{"formula": "dimer-reconstructed Si(100)-(2×1) surface with each dimer atom capped by one H", "case": "etch step F2(g) → 2 F (together on a further Si), with the surface's Si-Si and Si-H parted (the first reaction of F2 near the Si-Si dimer bond of (*Si)2(*SiH)SiF), A = 1.18 nm² per surface cell", "xc": "transition-state theory on r2SCAN+rVV10", "remark": "this method missed its lab check on barriers; another bond may react more easily; the saddle may be that of another motion", "log10 of the rate of crossing the barrier in s⁻¹ (from the gas at 1 Torr, per free site, 250 °C)": 4.6, "log10 of the rate of crossing the barrier in s⁻¹ (from the gas at 1 Torr, per free site, 600 °C)": 4.5}
{"formula": "α-quartz SiO2", "case": "P-B pair (PSi–BSi), charge -1, spin 1/2, about C1 symmetry, nucleus: Si with 4 O at 1.60 to 1.63 Å, 3.13 Å from the atom with the most spin", "xc": "PBEsol on HSE06 geometries", "remark": "this charge is never the stable one; the isotropic part lacks core polarization", "isotropic ²⁹Si hyperfine coupling a [MHz]": -16.4, "axial ²⁹Si hyperfine coupling b (A∥ = a + 2b) [MHz]": -2.22}
{"formula": "diffusion of Si in bulk bcc Mo", "xc": "RPBE", "remark": "the same calculation in r2SCAN missed its lab check", "activation energy including any defect formation [eV]": 3.79}
{"formula": "the reaction SiHF2* → SiF2* + H* on Ni/Si-terminated NiSi(111)", "xc": "optB88-vdW//rev-vdW-DF2", "remark": "not checked against measurements", "reaction energy (each species adsorbed separately) [eV]": -0.47}
{"formula": "hydrogenated amorphous silicon carbide (SiC:H) with 42% H (modelled as Si40C44H60)", "case": "one CO molecule, at one cell's bottleneck, centred 1.62 Å from the nearest atom of the undisturbed glass, closest contact O to H 2.02 Å", "xc": "r2SCAN+rVV10", "remark": "the glass is a bond-switching model; for the intact gas, which may also react with the glass", "length of the hop over the barrier [Å]": 4.3, "largest net move of an atom of the glass in the hop over the barrier [Å]": 0.5, "barrier of that single hop from its shallower side (at coarser settings) [eV]": 0.38, "barrier of that single hop from its deeper side (at coarser settings) [eV]": 0.60}
{"formula": "reaction OH* → H* + O* on Si-terminated tetragonal MoSi2(112) precovered with 12.1 O per nm²", "case": "lateral cell area: 1.24 nm²", "xc": "rev-vdW-DF2", "remark": "the layer has a lower arrangement that the search missed; the barrier may be too high, as the path starts above the reactants' lowest state; the surface itself rearranges; may include a further rebuilding of the surface", "O-H distance in the transition state (breaking bond) [Å]": 1.31, "magnitude of the transition state's imaginary frequency (rigid slab) [cm-1]": 1334, "net Bader charge on the adsorbate in the transition state [e]": -1.17, "zero-point correction to the forward barrier [eV]": -0.14}
{"formula": "amorphous In-Ga-O with In:Ga = 1:1", "case": "In atom (neighbours O at 2.09, 2.14, 2.18, 2.19, 2.28 and 2.35 Å; nearest metal Ga at 3.02 Å; 5.27 Å from the defect) at an O vacancy (charge +1; the missing O was bonded to 3 In; nearest metals In at 2.0 Å, In at 2.1 Å, In at 2.5 Å, Ga at 3.4 Å and In at 3.4 Å)", "xc": "DFT (r2SCAN)", "remark": "a learned potential made the glass; this form is never the stable one in HSE06", "net s spin on the atom (in its PAW sphere) [electrons]": 0.001, "net p spin on the atom (in its PAW sphere) [electrons]": 0.000, "net d spin on the atom (in its PAW sphere) [electrons]": 0.000}
{"formula": "ZrO2", "sg": "P42/nmc", "case": "interstitial Ni", "xc": "DFT (r2SCAN)", "remark": "a lower state may be missing", "unpaired electrons (charge +3)": 1, "unpaired electrons (charge +2)": 2, "unpaired electrons (charge +1)": 1, "unpaired electrons (charge 0)": 0.0, "local moment on the Ni atom (charge +3, in its PAW sphere) [μB]": 0.78, "local moment on the Ni atom (charge +2, in its PAW sphere) [μB]": 1.50}